Task: estimate the GGA-PBEsol result for the (11-20) surface of TiNi3Al2 [P-3m1] (4.1 Å film).
Answer: surface energy 1.9 J/m2

Q: What does PET-OMat-S (machine-learned potential) give for the (010) surface plane of Ta2AsP [No. 44] (thickness t = 8.6 Å)?
A: The surface energy is 2.5 J/m2.

Task: estimate the GGA-PBE result for the (010) surface of Pb5SSe2Te2 [R3m] (8.8 Å film) (remark: doubtful: it includes the strain energy of another functional's geometry).
Answer: surface energy 0.2 J/m2

Task: estimate the GGA-PBEsol result for the (010) surface plane of PtNiSi2 (platinum nickel silicide) [No. 26] (thickness t = 11.6 Å).
Answer: surface energy 2.3 J/m2

Task: estimate the GGA-PBE result for the (010) surface plane of HfTiSi2 (hafnium titanium silicide) [No. 11] (thickness t = 7.4 Å) (remark: doubtful: it includes the strain energy of another functional's geometry).
Answer: surface energy 1.9 J/m2

Q: What does GGA-PBEsol give for the (11-20) surface plane of MgBC [No. 187] (thickness t = 10.0 Å)?
A: The surface energy is 1.7 J/m2.

Task: estimate the PET-OMAD-S (machine-learned potential) result for the (100) surface plane of tetragonal hafnium oxide (thickness t = 10.7 Å).
Answer: surface energy 1.2 J/m2

Q: What does PET-OMAD-S (machine-learned potential) give for the (001) surface of WMo2 [Fmmm] (13.5 Å film)?
A: The surface energy is 3.0 J/m2.

Q: What does r²SCAN give for the (10-10) surface plane of Sn3STe2 [No. 164] (thickness t = 15.0 Å) (remark: doubtful: it includes the strain energy of another functional's geometry)?
A: The surface energy is 0.2 J/m2.

Task: estimate the GGA-PBEsol result for the (110) surface plane of niobium phosphide (NbP) [No. 109] (thickness t = 4.7 Å).
Answer: surface energy 2.3 J/m2

Task: estimate the SevenNet-l3i5 (machine-learned potential) result for the (110) surface plane of Ru-Co-Cu compound Ru2CoCu [No. 47] (thickness t = 6.3 Å).
Answer: surface energy 1.9 J/m2

Q: What does PET-OMAD-S (machine-learned potential) give for the (10-10) surface plane of wurtzite cadmium telluride (thickness t = 11.9 Å)?
A: The surface energy is 0.2 J/m2.

Task: estimate the PET-MAD-S 1.6 (machine-learned potential) result for the (010) surface plane of InGa4P5 (indium gallium phosphide) [No. 8] (thickness t = 3.9 Å).
Answer: surface energy 0.7 J/m2

Task: estimate the optB88-vdW result for the (100) surface plane of RuNiSi2 (ruthenium nickel silicide) [No. 4] (thickness t = 9.1 Å) (remark: doubtful: it includes the strain energy of another functional's geometry).
Answer: surface energy 2.6 J/m2

Q: What does GGA-PBE give for the (010) surface plane of TiTaNbC3 (titanium tantalum niobium carbide) [No. 44] (thickness t = 4.4 Å)?
A: The surface energy is 1.7 J/m2.

Q: What does GGA-PBEsol give for the (100) surface of Sc2AlN3 [Cmc21] (5.3 Å film)?
A: The surface energy is 1.6 J/m2.

Task: estimate the GGA-PBEsol result for the (11-20) surface plane of GaAgSeTe [No. 156] (thickness t = 7.7 Å).
Answer: surface energy -0.2 J/m2

Q: What does PET-OMat-S (machine-learned potential) give for the (001) surface plane of orthorhombic zinc monoantimonide [No. 61] (thickness t = 4.0 Å)?
A: The surface energy is 0.3 J/m2.

Q: What does r²SCAN give for the (11-20) surface of NbGeCSi [P3m1] (7.3 Å film) (remark: doubtful: it includes the strain energy of another functional's geometry)?
A: The surface energy is 1.1 J/m2.

Task: estimate the GGA-PBE result for the (111) surface plane of gold (Au) (thickness t = 16.8 Å).
Answer: surface energy 0.7 J/m2
Experiment gives Au (Fm-3m) a mean surface energy of 1.37 J/m² (measurement temperature uncertain).

Task: estimate the GGA-PBEsol result for the (010) surface plane of GaIn4As2Sb3 [No. 8] (thickness t = 8.9 Å).
Answer: surface energy 0.4 J/m2

Task: estimate the PET-OMAD-S (machine-learned potential) result for the (11-20) surface of PbSnO2 [R3m] (5.7 Å film).
Answer: surface energy 0.1 J/m2

Q: What does PET-MAD-S 1.6 (machine-learned potential) give for the (10-10) surface plane of delta′-niobium nitride (thickness t = 5.1 Å)?
A: The surface energy is 2.2 J/m2.

Q: What does rVV10 give for the (100) surface plane of C38-type manganese aluminum germanide (thickness t = 7.7 Å) (remark: doubtful: it includes the strain energy of another functional's geometry)?
A: The surface energy is 1.5 J/m2.